Compound & Space group & Case & Method & a-axis lattice constant [angstrom] & Lattice constant c [angstrom] & Calculated density [g/cm^3] & Mean distance to the closest neighbouring atom [angstrom] & Shortest Ca–neighbor distance in the first coordination shell [angstrom] & Maximum first-shell bond length around calcium [angstrom] & experimental value \\
\hline
CaMg$_{2}$Sb$_{2}$ & #164 & uniaxial [11$\bar{2}$0] strain of +1.5% & r²SCAN & 4.665 & 7.554 & 3.838 & 2.932 & 3.264 & 3.295 & unstrained CaMg2Sb2 (Al2CaSi2 type, P-3m1): a = 4.66, c = 7.58 Å (X-ray diffraction), density 3.95 g/cm³ (direct density measurement) \\